DFT results

Mn at the Σ17 (530)[001] STGB in bcc Mo, solute replacing Mo at 0.5 Å from the GB plane, coverage of 1 atom per 0.87 nm²; DFT (r2SCAN) (remark: this method missed its lab check); segregation energy from a substitutional site in bulk Mo (negative if bound) -0.41 eV